{"compound": "one Br atom on free-standing monolayer 1H-MoS2 with one S vacancy in the upper face", "system": "where it lands from below", "method": "r2SCAN+rVV10", "z coordinate above the sheet's mid-plane [Å]": -4.14, "partial charge on Br (Bader) [e]": -0.28, "atomic magnetic moment of Br, integrated over the PAW sphere [μ_B]": 0.38, "distance d(Br–S) from the guest Br to the sheet's closest S [Å]": 2.62, "displacement of the most displaced sheet atom [Å]": 0.09, "magnetic moment from the integrated net spin density [μ_B]": 1}
{"compound": "one Cl atom on free-standing monolayer 1H-WSe2 with one Se vacancy in the upper face", "system": "where it lands from below", "method": "r2SCAN+rVV10", "z coordinate above the sheet's mid-plane [Å]": -4.17, "partial charge on Cl (Bader) [e]": -0.44, "atomic magnetic moment of Cl, integrated over the PAW sphere [μ_B]": 0.33, "distance d(Cl–Se) from the guest Cl to the sheet's closest Se [Å]": 2.59, "displacement of the most displaced sheet atom [Å]": 0.08, "magnetic moment from the integrated net spin density [μ_B]": 1}
{"compound": "individual Cd atom on a free-standing 1H-MoTe2 monolayer in which O occupies one Te site of the upper Te plane", "system": "adsorbed from below", "method": "r2SCAN+rVV10", "remark": "this method missed its lab check", "signed height from the midplane of the layer, positive above [Å]": -4.80}
{"compound": "one Cs atom on free-standing monolayer 1T-PtSe2 with one Pt vacancy", "system": "where it lands from below", "method": "r2SCAN+rVV10", "remark": "this method missed its lab check", "signed height from the midplane of the layer, positive above [Å]": -3.09}